First-principles data

- β-Sn3N4 in P63/m: MACE-MPA-0 (machine-learned potential) (remark: without LO-TO splitting) highest phonon wavenumber at q = 0 (without LO–TO splitting) 705 cm-1
- ordered Rb0.5K0.5Cl in P4/mmm: PBE+D3(BJ) (remark: without LO-TO splitting) highest phonon wavenumber at q = 0 (without LO–TO splitting) 149 cm-1
- WTa2 in Fmmm: GGA-PBEsol (remark: without LO-TO splitting) highest phonon wavenumber at q = 0 (without LO–TO splitting) 168 cm-1
- ordered W0.5Mo0.5VO4 in Cmmm: PET-OMat-S (machine-learned potential) (remark: doubtful: it relaxed to a cell whose proportions differ from the given one's by over 8%; without LO-TO splitting) highest phonon wavenumber at q = 0 (without LO–TO splitting) 810 cm-1
- HfZrCN in P4/mmm: GGA-PBE (remark: without LO-TO splitting) highest phonon wavenumber at q = 0 (without LO–TO splitting) 538 cm-1
- ordered GaTe0.25Se0.5S0.25 in P3m1: PBE+D3(BJ) (remark: without LO-TO splitting) highest phonon wavenumber at q = 0 (without LO–TO splitting) 310 cm-1
- half-Heusler LuNiSb in F-43m: GGA-PBE (remark: without LO-TO splitting) highest phonon wavenumber at q = 0 (without LO–TO splitting) 183 cm-1
- GeZrSi2O8 in I-4m2: GGA-PBE (remark: without LO-TO splitting) highest phonon wavenumber at q = 0 (without LO–TO splitting) 1016 cm-1